Relaxed structures from a DFT study of an ordered monolayer of the phosphonic acid C2H7O3P (R-PO(OH)2 → RPO3H* + ½ H2, R = ethyl) on bare Al(111)

They can include metastable forms, forms that only their symmetry keeps from distorting, and reference structures, such as a clean host or a free molecule. Many lattices were held, and may come from another functional. Learned potentials proposed many of the starting structures, and made any amorphous part.

A slab (12 Al, 2 C, 6 H, 3 O and 1 P atoms), relaxed in rev-vdW-DF2 with the first 6 atoms held:
24
Lattice="-4.2304 -2.4424 0 0 -4.8848 0 0 0 30" pbc="T T F"
Al -2.82 -3.257 1
Al 0 -3.257 1
Al -1.41 -0.814 1
Al -1.41 -4.071 3.303
Al -2.82 -1.628 3.303
Al 0 -1.628 3.303
Al -2.863 -4.869 5.713
Al -1.416 -2.489 5.699
Al -4.195 -2.424 5.751
Al -1.442 -0.84 7.898
Al -2.837 -3.286 8.287
Al -0.029 -3.247 8.28
O -4.1 -5.805 10.197
O -3.014 -3.244 10.268
H -1.93 -4.663 10.807
P -3.973 -7.134 10.946
O -1.216 -5.31 11.083
C -3.448 -1.991 12.65
H -2.429 -1.582 12.605
H -0.318 -2.565 12.869
H -3.389 -2.987 13.122
C -0.171 -3.51 13.415
H -1.159 -3.978 13.543
H -4.004 -5.717 14.415

A slab (12 Al, 2 C, 6 H, 3 O and 1 P atoms), relaxed in rev-vdW-DF2 with the first 6 atoms held:
24
Lattice="-4.2304 -2.4424 0 0 -4.8848 0 0 0 30" pbc="T T F"
Al -2.82 -3.257 1
Al 0 -3.257 1
Al -1.41 -0.814 1
Al -1.41 -4.071 3.303
Al -2.82 -1.628 3.303
Al 0 -1.628 3.303
Al -2.791 -4.859 5.711
Al -1.449 -2.417 5.704
Al -0.006 -0.042 5.728
Al -0.002 -3.257 7.89
Al -1.437 -5.686 8.273
Al -2.812 -3.254 8.265
O -1.251 -5.604 10.192
O -2.925 -3.392 10.238
H -1.151 -3.161 10.764
P -0.033 -1.285 10.925
O -0.236 -2.871 11.05
H -4.115 -6.945 12.594
C -4.195 -3.157 12.633
H -2.071 -3.51 12.992
H -0.94 -0.969 13.081
C -3.044 -3.772 13.434
H -3.118 -4.87 13.464
H -3.055 -3.403 14.471

A slab (12 Al, 2 C, 6 H, 3 O and 1 P atoms), relaxed in rev-vdW-DF2 with the first 6 atoms held:
24
Lattice="-4.2304 -2.4424 0 0 -4.8848 0 0 0 30" pbc="T T F"
Al -2.82 -3.257 1
Al 0 -3.257 1
Al -1.41 -0.814 1
Al -1.41 -4.071 3.303
Al -2.82 -1.628 3.303
Al 0 -1.628 3.303
Al -2.853 -4.865 5.708
Al -1.406 -2.485 5.698
Al -4.184 -2.42 5.749
Al -1.432 -0.829 7.897
Al -2.827 -3.275 8.282
Al -0.017 -3.236 8.274
O -4.07 -5.785 10.189
O -3.01 -3.232 10.252
H -1.902 -4.62 10.817
P -3.943 -7.108 10.948
O -1.193 -5.252 11.132
C -3.364 -1.989 12.635
H -2.32 -1.656 12.563
H -0.115 -2.5 12.876
H -3.369 -2.986 13.109
C 0 -3.447 13.424
H -1.008 -3.854 13.596
H -3.779 -5.674 14.405

A slab (28 Al, 4 C, 12 H, 6 O and 2 P atoms), relaxed in rev-vdW-DF2 with the first 14 atoms held:
52
Lattice="-9.8709 -2.4424 0 0 -4.8848 0 0 0 30" pbc="T T F"
Al -7.051 -5.699 1
Al -4.23 -5.699 1
Al -8.461 -3.257 1
Al -5.641 -3.257 1
Al -2.82 -3.257 1
Al 0 -3.257 1
Al -1.41 -0.814 1
Al -8.461 -6.513 3.303
Al -7.051 -4.071 3.303
Al -4.23 -4.071 3.303
Al -1.41 -4.071 3.303
Al -5.641 -1.628 3.303
Al -2.82 -1.628 3.303
Al 0 -1.628 3.303
Al -8.417 -4.858 5.637
Al -5.646 -4.924 5.636
Al -2.881 -4.859 5.642
Al -9.856 -2.473 5.57
Al -1.44 -2.482 5.576
Al -7.072 -2.423 5.638
Al -4.22 -2.424 5.636
Al -9.848 -5.774 7.818
Al -1.44 -0.887 7.809
Al -5.63 -3.266 7.879
Al -8.526 -3.287 8.186
Al -4.238 -5.751 8.275
Al -7.044 -5.741 8.275
Al -2.744 -3.29 8.277
O -8.665 -3.535 10.08
O -7.084 -5.555 10.245
O -4.184 -5.525 10.176
O -2.588 -3.505 10.234
P -7.641 -4.288 10.936
H -6.602 -2.352 10.918
H -2.096 -1.813 10.878
P -3.109 -4.769 10.963
O -6.473 -3.26 11.317
O -1.919 -0.909 11.264
H -9.213 -6.659 11.724
H -0.481 -2.873 11.858
C -9.496 -5.797 12.346
H -4.423 -3.456 12.41
C -8.344 -4.8 12.51
C -3.694 -4.261 12.583
H -5.148 -5.867 12.822
H -8.67 -3.885 13.033
H -7.512 -5.23 13.096
H -2.823 -3.83 13.107
H -9.826 -6.169 13.329
C -4.314 -5.412 13.38
H -3.574 -1.316 13.583
H -4.7 -5.051 14.345

A slab (28 Al, 4 C, 12 H, 6 O and 2 P atoms), relaxed in rev-vdW-DF2 with the first 14 atoms held:
52
Lattice="-5.6405 -4.8848 0 1.4101 -7.3272 0 0 0 30" pbc="T T F"
Al -4.23 -10.584 1
Al -2.82 -8.141 1
Al 0 -8.141 1
Al -4.23 -5.699 1
Al -1.41 -5.699 1
Al -2.82 -3.257 1
Al 0 -3.257 1
Al -4.23 -8.956 3.303
Al -1.41 -8.956 3.303
Al -2.82 -6.513 3.303
Al 0 -6.513 3.303
Al -4.23 -4.071 3.303
Al -1.41 -4.071 3.303
Al 0 -1.628 3.303
Al -2.812 -9.796 5.603
Al -4.21 -7.308 5.62
Al -0.038 -4.908 5.584
Al -1.47 -2.437 5.632
Al -0.009 -0.067 5.64
Al -1.395 -7.317 5.659
Al -2.831 -4.894 5.739
Al -4.222 -10.627 7.828
Al 0.004 -3.258 7.803
Al -2.828 -8.166 7.946
Al -0.04 -8.178 8.23
Al -1.393 -5.727 8.226
Al -2.864 -3.251 8.233
Al -4.229 -5.793 8.367
O 0.046 -8.125 10.137
O -2.671 -3.355 10.118
O -1.28 -5.513 10.172
O -4.455 -5.717 10.305
H 0.198 -3.161 10.488
H 0.37 -5.708 10.64
O -4.348 -10.917 10.873
P -1.694 -4.215 10.909
P -0.131 -0.302 10.901
O -0.329 -3.455 11.281
H -3.006 -5.448 12.394
H -2.486 -10.352 12.512
C -2.351 -4.574 12.54
H -0.338 -1.806 12.729
C -0.255 -0.714 12.654
H -0.96 -7.49 12.776
H -4.947 -5.307 13.128
H -1.507 -4.899 13.167
C -3.092 -3.388 13.17
C -0.019 -7.317 13.322
H 0.171 -6.234 13.353
H -2.407 -2.551 13.359
H -3.53 -3.682 14.137
H -0.151 -7.669 14.357

A slab (28 Al, 4 C, 12 H, 6 O and 2 P atoms), relaxed in rev-vdW-DF2 with the first 14 atoms held:
52
Lattice="-9.8709 -2.4424 0 0 -4.8848 0 0 0 30" pbc="T T F"
Al -7.051 -5.699 1
Al -4.23 -5.699 1
Al -8.461 -3.257 1
Al -5.641 -3.257 1
Al -2.82 -3.257 1
Al 0 -3.257 1
Al -1.41 -0.814 1
Al -8.461 -6.513 3.303
Al -7.051 -4.071 3.303
Al -4.23 -4.071 3.303
Al -1.41 -4.071 3.303
Al -5.641 -1.628 3.303
Al -2.82 -1.628 3.303
Al 0 -1.628 3.303
Al -8.419 -4.856 5.638
Al -5.646 -4.925 5.642
Al -2.881 -4.859 5.641
Al -9.857 -2.471 5.568
Al -1.44 -2.482 5.574
Al -7.073 -2.422 5.642
Al -4.221 -2.426 5.64
Al -9.846 -5.777 7.818
Al -1.442 -0.888 7.806
Al -5.632 -3.261 7.886
Al -8.53 -3.285 8.191
Al -7.042 -5.74 8.279
Al -4.237 -5.75 8.274
Al -2.745 -3.289 8.275
O -8.669 -3.535 10.075
O -4.177 -5.527 10.174
O -2.586 -3.499 10.227
O -7.082 -5.549 10.256
P -7.655 -4.288 10.942
H -6.626 -2.346 10.942
H -2.085 -1.799 10.884
P -3.107 -4.762 10.959
O -6.5 -3.253 11.347
O -1.913 -0.895 11.272
H -0.427 -2.978 11.639
H -9.144 -6.735 11.798
C -9.512 -5.826 12.289
H -4.449 -3.459 12.378
C -8.395 -4.801 12.498
C -3.702 -4.243 12.57
H -5.103 -5.894 12.827
H -8.768 -3.89 12.994
H -7.581 -5.203 13.127
H -2.844 -3.779 13.087
H -0.096 -3.664 13.252
C -4.3 -5.391 13.388
H -3.537 -1.259 13.635
H -4.723 -5.013 14.331

A slab (28 Al, 4 C, 12 H, 6 O and 2 P atoms), relaxed in rev-vdW-DF2 with the first 14 atoms held:
52
Lattice="-9.8709 -2.4424 0 0 -4.8848 0 0 0 30" pbc="T T F"
Al -7.051 -5.699 1
Al -4.23 -5.699 1
Al -8.461 -3.257 1
Al -5.641 -3.257 1
Al -2.82 -3.257 1
Al 0 -3.257 1
Al -1.41 -0.814 1
Al -8.461 -6.513 3.303
Al -7.051 -4.071 3.303
Al -4.23 -4.071 3.303
Al -1.41 -4.071 3.303
Al -5.641 -1.628 3.303
Al -2.82 -1.628 3.303
Al 0 -1.628 3.303
Al -8.465 -4.855 5.588
Al -5.609 -4.875 5.619
Al -2.859 -4.869 5.617
Al -9.846 -2.458 5.606
Al -7.041 -2.47 5.604
Al -1.456 -2.467 5.589
Al -4.238 -2.426 5.772
Al -7.09 -5.706 7.851
Al -0.012 -3.264 7.863
Al -1.434 -0.854 7.85
Al -5.707 -3.323 8.13
Al -4.241 -5.701 8.231
Al -8.511 -3.264 8.164
Al -2.734 -3.333 8.256
O -5.517 -3.294 10.108
O -2.948 -3.228 10.144
O -8.648 -3.066 10.061
O -4.314 -1.074 10.15
P -4.239 -2.536 10.643
H -6.336 -4.351 10.863
O -7.158 -4.721 11.398
P -8.275 -3.591 11.422
H -1.327 -0.507 11.531
H -0.128 -2.72 11.628
H -7.507 -6.449 11.856
C -9.662 -4.329 12.272
O -7.753 -2.403 12.337
C -4.259 -2.612 12.458
C -0.925 -0.877 12.489
H -5.025 -3.349 12.745
H -3.283 -3.036 12.746
H -3.8 -5.397 12.82
H -5.522 -5.788 12.971
H -1.743 -1.362 13.038
H -0.583 -4.903 13.086
H -9.301 -4.757 13.223
C -4.508 -1.278 13.164
H -4.395 -1.397 14.253

A slab (28 Al, 4 C, 12 H, 6 O and 2 P atoms), relaxed in rev-vdW-DF2 with the first 14 atoms held:
52
Lattice="-5.6405 -4.8848 0 1.4101 -7.3272 0 0 0 30" pbc="T T F"
Al -4.23 -10.584 1
Al -2.82 -8.141 1
Al 0 -8.141 1
Al -4.23 -5.699 1
Al -1.41 -5.699 1
Al -2.82 -3.257 1
Al 0 -3.257 1
Al -4.23 -8.956 3.303
Al -1.41 -8.956 3.303
Al -2.82 -6.513 3.303
Al 0 -6.513 3.303
Al -4.23 -4.071 3.303
Al -1.41 -4.071 3.303
Al 0 -1.628 3.303
Al -2.865 -9.805 5.601
Al -1.387 -7.362 5.616
Al -4.276 -7.319 5.638
Al -2.847 -4.923 5.599
Al 0.013 -4.887 5.645
Al -1.387 -2.445 5.648
Al 1.392 -7.339 5.718
Al -2.837 -8.173 7.842
Al -2.822 -3.323 7.849
Al -1.399 -5.764 7.921
Al -4.187 -10.609 8.238
Al -0.085 -8.168 8.249
Al -4.197 -5.749 8.167
Al -0.033 -3.377 8.221
O -4.024 -10.44 10.114
O -4.408 -5.884 10.107
O -0.031 -3.202 10.139
O 0.065 -8.352 10.221
P -0.03 -1.754 10.659
H -1.505 -8.702 10.849
H -3.725 -4.771 10.963
P -3.167 -10.144 11.324
O -2.391 -8.774 11.334
O -3.481 -3.94 11.517
H -0.51 -5.025 11.764
H -0.051 -6.688 12.121
C -0.027 -5.664 12.516
C 0.14 -1.704 12.453
H -4.569 -7.144 12.657
H -5.285 -5.542 12.719
C -4.234 -10.071 12.787
H -1.361 -3.234 12.915
H -4.226 -9.033 13.151
H -0.504 -8.897 13.169
C -1.047 -2.24 13.258
H -0.615 -5.634 13.446
H -3.738 -10.673 13.569
H -0.781 -2.307 14.325

A slab (16 Al, 2 C, 6 H, 3 O and 1 P atoms), relaxed in rev-vdW-DF2 with the first 8 atoms held:
28
Lattice="-5.6405 0 0 0 -4.8848 0 0 0 30" pbc="T T F"
Al -2.82 -3.257 1
Al 0 -3.257 1
Al -4.23 -0.814 1
Al -1.41 -0.814 1
Al -4.23 -4.071 3.303
Al -1.41 -4.071 3.303
Al -2.82 -1.628 3.303
Al 0 -1.628 3.303
Al -4.215 -2.457 5.635
Al -0.015 -0.011 5.637
Al -2.782 -4.843 5.662
Al -1.449 -2.398 5.698
Al -0.031 -3.288 7.884
Al -4.201 -0.823 7.86
Al -1.367 -0.811 8.214
Al -2.885 -3.271 8.292
O -1.322 -1.051 10.1
O -2.916 -3.074 10.255
H -3.395 -4.797 10.996
P -2.329 -1.824 10.96
O -3.497 -0.82 11.395
H -5.229 -2.743 11.639
H -0.634 -4.176 11.665
C -0.349 -3.274 12.228
C -1.554 -2.361 12.489
H -1.256 -1.448 13.032
H -2.334 -2.861 13.09
H -5.535 -3.588 13.18

A slab (16 Al, 2 C, 6 H, 3 O and 1 P atoms), relaxed in rev-vdW-DF2 with the first 8 atoms held:
28
Lattice="2.8203 4.8848 0 -2.8203 4.8848 0 0 0 30" pbc="T T F"
Al 0 1.628 1
Al -1.41 4.071 1
Al 1.41 4.071 1
Al 0 6.513 1
Al 0 3.257 3.303
Al -1.41 5.699 3.303
Al 1.41 5.699 3.303
Al 0 8.141 3.303
Al -0.005 4.897 5.647
Al 0.006 0.011 5.651
Al -1.409 7.306 5.678
Al 1.409 7.291 5.714
Al -1.405 4.122 7.935
Al 1.41 4.11 7.904
Al 0.03 1.659 8.349
Al -0.022 6.551 8.392
O -0.113 1.655 10.232
O 0.148 6.567 10.283
H 1.477 4.048 10.809
P 1.44 6.235 11.048
O 1.438 4.709 11.545
H -1.392 3.331 12.286
C 1.498 7.154 12.586
H 0.845 2.208 12.797
H 0.584 6.916 13.156
C -0.051 2.003 13.401
H -0.01 0.957 13.738
H -0.023 2.654 14.287

A slab (16 Al, 2 C, 6 H, 3 O and 1 P atoms), relaxed in rev-vdW-DF2 with the first 8 atoms held:
28
Lattice="-5.6405 0 0 0 -4.8848 0 0 0 30" pbc="T T F"
Al -2.82 -3.257 1
Al 0 -3.257 1
Al -4.23 -0.814 1
Al -1.41 -0.814 1
Al -4.23 -4.071 3.303
Al -1.41 -4.071 3.303
Al -2.82 -1.628 3.303
Al 0 -1.628 3.303
Al -1.425 -2.456 5.632
Al -5.625 -0.019 5.638
Al -2.858 -4.846 5.656
Al -4.19 -2.398 5.708
Al -5.625 -3.306 7.875
Al -1.456 -0.834 7.868
Al -2.78 -3.296 8.213
Al -4.303 -0.829 8.295
O -2.717 -3.071 10.101
O -4.332 -1.055 10.247
H -4.77 -4.19 11.019
P -3.709 -2.28 10.962
O -4.845 -3.297 11.454
H -2.186 -0.917 12.107
C -2.911 -1.676 12.452
H -1.446 -3.269 12.685
H -3.683 -1.145 13.037
C -2.229 -2.772 13.275
H -2.958 -3.525 13.609
H -1.756 -2.339 14.17
